Computed values

1. Li₂La₅Y₃Si₆O₂₄(O₂) (P3, trigonal): derived from HSE06, and from the study of self-trapping (r2SCAN, with the carrier's self-interaction removed) calculated energy gap minus the level depth of the self-trapped hole polaron 2.10 eV